Simulation summary

Fe3PtPdNi3 (space group P4mm), neutral Pt-on-Pd antisite, 32-atom cell, from the pure elements by r²SCAN -> E_f -0.64 eV